FeCaSrRaS$_{6}$ (F$\bar{4}$3m); r²SCAN+rVV10; cell volume per atom 23.6 Å³ per atom
Cu$_{2}$Gd (Imma); r2SCAN; cell volume per atom 17.9 Å³ per atom
Ge$_{2}$As$_{2}$Te$_{5}$ (P$\bar{3}$m1), under uniaxial strain of +0.5% in the [0001] direction; rev-vdW-DF2; cell volume per atom 27.7 Å³ per atom
ordered In$_{0.75}$Ga$_{0.25}$As$_{0.75}$P$_{0.25}$ (P4/mmm); r2SCAN; cell volume per atom 21.5 Å³ per atom
Ni$_{6}$PdIr$_{2}$Mn$_{3}$ (Pmm2); PET-OMat-S (machine-learned potential); cell volume per atom 12.3 Å³ per atom
MgTaAu6 (P4/mmm); PBEsol; cell volume per atom 17.2 Å³ per atom
Al$_{9}$Cu$_{4}$Ni$_{2}$ (P$\bar{3}$m1), at a pressure of 5 GPa; MS-PBEl; cell volume per atom 13.8 Å³ per atom
In2Ga3P4As (Cm), at 4 GPa; r2SCAN; cell volume per atom 21.7 Å³ per atom